Computed values

ZrTi2N3 [P-3m1, trigonal], neutral Vac_Zr, 24-site supercell / DFT (PBE) / density of states within about 0.4 eV of the Fermi level: 0.370 states/eV per atom
PbSiGe2 [Pmn21, orthorhombic], Bi_Pb, Bi doping level: 25% / optB86b-vdW / density of states within about 0.4 eV of the Fermi level: 0.228 states/eV per atom
MnAl6 [Cmcm, orthorhombic], Ru_Mn, substitution level 1/4 / DFT (PBEsol) / density of states within about 0.4 eV of the Fermi level: 0.303 states/eV per atom
HfTa4C5 [R-3m, rhombohedral], N_C (site 1 of 3), N doping level: 5% / DFT (PBEsol) / density of states within about 0.4 eV of the Fermi level: 0.272 states/eV per atom